DFT results

Formula; System; Functional; Remark; Result
polar orthorhombic ZrO2 (space group 29) with cation-site Sc at 12.5% and compensating O vacancies on 3.12% of the O sublattice; zero external stress, random alloy modelled by one Zr28Sc4O62 SQS; r²SCAN+rVV10; the polar phase is strongly distorted; "crystal volume per cation-sublattice site 33.79 Å³; average polar anion displacement relative to the fluorite structure 0.211 Å"
polar orthorhombic HfO2 (space group 29) with cation-site Dy at 12.5% and compensating O vacancies on 3.12% of the O sublattice; zero external stress, random alloy modelled by one Hf28Dy4O62 SQS; r²SCAN+rVV10; -; "crystal volume per cation-sublattice site 33.92 Å³; average polar anion displacement relative to the fluorite structure 0.243 Å"
rock salt Al0.67Sc0.33N with Ti on 6.25% of the cation sites and compensating vacancies on 2.08% of the cation sites; stress-free, one quasi-random Al28Sc16Ti3N48 cell; r²SCAN+rVV10; -; crystal volume per cation-sublattice site 18.88 Å³
monoclinic (P21/c) HfO2 with Ca on 3.12% of the cation sites and compensating vacancies on 1.56% of the O sites; clamped to the polar phase's (111) plane at -2% biaxial strain, in its own lowest orientation, one quasi-random Hf31CaO63 cell; r²SCAN+rVV10; the monoclinic phase is strongly distorted; "crystal volume per cation-sublattice site 34.21 Å³; mean biaxial stress (tension positive) -3.4 GPa"
Si-doped layered hexagonal AlN with charge-compensating cation vacancies (Si on 6.25%, vacancies on 2.08% of cation sites), layers held flat; zero external stress, random alloy modelled by one Al44Si3N48 SQS; r²SCAN+rVV10; -; "crystal volume per cation-sublattice site 19.21 Å³; c-to-a ratio 1.263"
zinc blende ZnO co-doped with 4.17% Li and 4.17% In on the cation sites; zero external stress, random alloy modelled by one Zn44Li2In2O48 SQS; r²SCAN+rVV10; -; crystal volume per cation-sublattice site 23.57 Å³
Sc-doped wurtzite AlN with Sc on 25% of cation sites; (0001) film, in-plane biaxial strain -3%, a single quasi-random Al36Sc12N48 configuration; r²SCAN+rVV10; -; "crystal volume per cation-sublattice site 21.72 Å³; c-to-a ratio 1.646; mean wurtzite u value 0.3782; mean biaxial stress (tension positive) -11.7 GPa"
polar orthorhombic (Pca21) HfO2; (111) film at +2% biaxial strain, uniform polarization reversal with oxygen crossing the cation planes, through Pbcm; r²SCAN+rVV10; -; "VTS per cation 33.22 Å³; calculated Eg (at the transition state) 4.79 eV"
zinc blende GaN with In on 16.7% of the cation sites; stress-free, one quasi-random Ga40In8N48 cell; r²SCAN+rVV10; -; crystal volume per cation-sublattice site 23.86 Å³
wurtzite-type AlN substituted with zinc on 18.8% of the cation sites and compensating nitrogen vacancies on 6.25% of the nitrogen sites; zero external stress, single Al39Zn9N45 SQS cell, concerted ferroelectric switching via layered hexagonal geometry; r²SCAN+rVV10; -; "VTS per cation 20.30 Å³; axial ratio c/a of the saddle-point configuration 1.297; calculated Eg (at the transition state) 0.84 eV"
layered hexagonal (held flat) GaN with Gd on 16.7% of the cation sites; clamped to the wurtzite phase's (0001) plane at -3% biaxial strain, one quasi-random Ga40Gd8N48 cell; r²SCAN+rVV10; -; "crystal volume per cation-sublattice site 26.34 Å³; c-to-a ratio 1.871; mean biaxial stress (tension positive) -10.4 GPa"
AlN, layered hexagonal, buckling suppressed by constraint, In dopant on 33.3% of cation sites; wz (0001) in-plane lattice, ε∥ = +2%, 1 SQS, Al32In16N48; r²SCAN+rVV10; -; "crystal volume per cation-sublattice site 22.40 Å³; c-to-a ratio 1.431; mean biaxial stress (tension positive) -14.6 GPa"
Al/Ta co-substituted Pca2₁ Hf0.5Zr0.5O2 (Al on 3.12% of cation sites, Ta on 3.12% of cation sites); zero stress, one Hf15Zr15AlTaO64 SQS supercell, coherent switching, oxygen moving across the cation planes, Pbcm pathway; r²SCAN+rVV10; -; "VTS per cation 32.40 Å³; calculated Eg (at the transition state) 4.17 eV"
HfO2, tetragonal, S.G. P42/nmc, 37.5% of cation sites occupied by Sn; zero external stress, random alloy modelled by one Hf20Sn12O64 SQS; r²SCAN+rVV10; the tetragonal cell is distorted, and is tetragonal only on average; crystal volume per cation-sublattice site 33.79 Å³
layered hexagonal (held flat) Al0.75Sc0.25N with Ga on 16.7% of the cation sites; clamped to the wurtzite phase's (0001) plane at -3% biaxial strain, one quasi-random Al28Sc12Ga8N48 cell; r²SCAN+rVV10; -; "crystal volume per cation-sublattice site 20.62 Å³; c-to-a ratio 1.552; mean biaxial stress (tension positive) -44.8 GPa"
P21/c Hf0.5Zr0.5O2 with 3.12% of the cations replaced by Be, charge-balanced by O vacancies at 1.56% site concentration; lattice-matched to the polar phase's (111) plane under +2% biaxial strain, own minimum-energy orientation, cation disorder from a single Zr16Hf15BeO63 SQS; r²SCAN+rVV10; -; "crystal volume per cation-sublattice site 33.56 Å³; mean biaxial stress (tension positive) -1.2 GPa"
HfO2, tetragonal, S.G. P42/nmc, 6.25% of cation sites occupied by Si; lattice-matched to the polar phase's (001) plane under 0% biaxial strain, own minimum-energy orientation, cation disorder from a single Hf30Si2O64 SQS; r²SCAN+rVV10; the tetragonal cell is distorted, and is tetragonal only on average; "crystal volume per cation-sublattice site 33.02 Å³; mean biaxial stress (tension positive) -0.6 GPa"
antipolar orthorhombic (Pbca) HfO2 doped with 3.12 cat.% Ba, charge-compensated by oxygen vacancies on 1.56% of the O sites; zero external stress, random alloy modelled by one Hf31BaO63 SQS; r²SCAN+rVV10; -; crystal volume per cation-sublattice site 33.28 Å³
polar orthorhombic Hf0.5Zr0.5O2 (space group 29) with cation-site Bi at 12.5% and compensating O vacancies on 3.12% of the O sublattice; unstressed, a single quasi-random Hf14Zr14Bi4O62 supercell, uniform P reversal in which polar and spacer layers trade places; r²SCAN+rVV10; -; "VTS per cation 34.69 Å³; calculated Eg (at the transition state) 3.00 eV"
wurtzite AlN with Dy on 33.3% of the cation sites; stress-free, one quasi-random Al32Dy16N48 cell, uniform polarization reversal through the layered hexagonal structure; r²SCAN+rVV10; 4f levels left out; "VTS per cation 24.56 Å³; axial ratio c/a of the saddle-point configuration 1.304; calculated Eg (at the transition state) 1.71 eV"
wurtzite AlN with Zr on 12.5% of the cation sites and compensating vacancies on 4.17% of the cation sites; stress-free, one quasi-random Al40Zr6N48 cell; r²SCAN+rVV10; -; "crystal volume per cation-sublattice site 21.79 Å³; c-to-a ratio 1.560; mean wurtzite u value 0.3941"
HfO2 (polar orthorhombic, Pca2_1) co-doped with Al on 6.25% and Sc on 6.25% of cation sites, with charge-compensating vacancies on 3.12% of the O sublattice; zero stress, one Hf28Al2Sc2O62 SQS supercell, coherent switching, oxygen moving across the cation planes, Pbcm pathway; r²SCAN+rVV10; -; "VTS per cation 32.24 Å³; calculated Eg (at the transition state) 3.82 eV"
In-doped rocksalt AlN with 41.7% of the cation sites substituted; zero external stress, random alloy modelled by one Al28In20N48 SQS; r²SCAN+rVV10; -; crystal volume per cation-sublattice site 20.48 Å³
Mg-doped wurtzite ZnO with Mg on 66.7% of cation sites; zero external stress, random alloy modelled by one Mg32Zn16O48 SQS; r²SCAN+rVV10; -; "crystal volume per cation-sublattice site 23.44 Å³; c-to-a ratio 1.566; mean wurtzite u value 0.3881"